Calculations on As substituting for Si (14-fold site) in Ti2NbSi6 [C222] (1 in 24) with PBEsol yield a ΔE<sub>sub</sub> of -0.12 eV. With r2SCAN, we obtain for a (100) film of ZrMnPt2 (about 8 Å thick, with Ti for the outermost Mn) (remark: doubtful) a WF of 4.21 eV. With HSE06, we obtain for the (001) surface of CoGe [Pnma] (12.1 Å film) a WF of 4.54 eV. With r²SCAN+D3(BJ)-ATM, we obtain for CaCdPH [P6<sub>3</sub>mc] a theoretical smallest direct gap of 1.950 eV.